DFT results

amorphous-phase InGaZnO4, H atom (neighbours Zn at 1.59 Å (which has 3 O), Zn at 1.74 Å (4 O); nearest O at 2.42 and 2.57 Å) at interstitial H (charge -1; as H on metal; nearest metals Zn at 1.6 Å, Zn at 1.7 Å, Ga at 2.5 Å, Ga at 2.8 Å and In at 3.5 Å) by r2SCAN (remark: such values missed their lab check, which had only other elements; a learned potential made the glass; usually not the lowest form at this charge; includes a lasting rearrangement of the glass) => ²H NMR quadrupolar coupling parameter C_Q 0.071 MHz, asymmetry parameter η of the electric field gradient tensor 0.33